r²SCAN run on Cd3Zn2S3Te2 [Cm], (010) surface, 8.3 Å film finished: surface energy σ = 0.33 J m-2
r²SCAN run on rhombohedral Sc₄Pt₂Zn [R-3m, #166], titanium-on-scandium substitution (11-fold site), 1 in 16 finished: DOS near E_F (about ±0.4 eV) = 0.672 states/eV per atom
r²SCAN run on trigonal BaCa₂MgSi₂O₈ [P-3, #147], gallium-on-silicon substitution, 1 in 6 finished: a-axis lattice constant = 5.447 angstrom, c-axis lattice parameter = 6.856 angstrom, doped-site bond distance d_avg, averaged over the 4 nearest neighbours = 1.819 angstrom, relative change in mean atomic volume = 1.633 %
r²SCAN run on monoclinic Ga₂Se₃S₂ [Cm, #8] (remark: doubtful: the cell and its end members may not have kept one structure) finished: alloy formation enthalpy from the I4/m parent compounds Ga₂Se₅ and Ga₂S₅ = -35.19 meV per atom
DFT-LDA run on monoclinic Sr₂CuGe₂ [C2/m, #12] finished: DOS near E_F (about ±0.2 eV) = 0.496 states/eV per atom
HSE run on tetragonal EuOBr(100) surface [P4/nmm, #129], 9.9 Å film finished: largest local magnetic moment (spin contribution) = 5.970 Bohr magnetons
r²SCAN run on monoclinic CuAgSi₄P₆ [Cm, #8] finished: Hill shear modulus = 53.24 GPa, isotropic Young's modulus in the Voigt–Reuss–Hill (VRH) scheme = 135.5 GPa, alloy formation enthalpy from the Imm2 parent compounds CuSi₂P₃ and AgSi₂P₃ = 9.713 meV per atom, Voigt-Reuss-Hill Poisson ratio ν_VRH = 0.272, longitudinal wave velocity of the polycrystalline aggregate = 6.982 km s⁻¹, S-wave velocity of the polycrystalline material = 3.905 km s⁻¹
HSE run on monoclinic LuTaO₄(001) surface [C2/m, #12], 13.4 Å film finished: CBM depth below vacuum = 3.39 eV